First-principles data

## hydroxyl-covered monoclinic HfO2(-111) with OH densities of 2.3 nm⁻² (terminal) and 2.3 nm⁻² (bridging), surface Hf atom (bonded to 6 O and H; 1.6 Å below the adsorbate-free surface's top heavy atom) beside intact adsorbed SiHMe3, coverage 0.76 per nm²
PBEsol ΔSCF on r2SCAN+rVV10 geometries results
remark: its lab check passed, but had no case like this; less sure for a transition metal in a compound
Hf 4f7/2 binding energy shift relative to the substrate peak: 0.17 eV

## surface of dried amorphous SiO2, with exposed Si atoms under strain and 1.4 free OH per square nanometre, Hf atom (in C3H9HfO3; bonded to 3 O, and to 3 O of the surface) of reacted Hf(OMe)4 (split into C3H9HfO3 (on O and Si) and CH3O (on Si)), coverage 0.69 per nm²
HSE06 ΔSCF on r2SCAN+rVV10 geometries results
remark: not checked against measurements; one small patch, and a learned potential made the glass; the surface is metastable, as it has a lower form; other products may be lower; less sure for a transition metal in a compound
core-level Hf 4f7/2 binding-energy shift (relative to Hf bonded to 4 O in gaseous Hf(OMe)4): 0.29 eV